{"compound": "one Ag adatom at the triangular-microfaceted B step of the Ru(0001) surface", "method": "DFT-PBEsol", "nearest-neighbour distance to Ru at the foot of the step [Å]": 2.73, "Bader charge at the step's foot [e]": -0.04, "magnitude of the Hirshfeld spin moment at the step's foot [Bohr magnetons]": 0.00}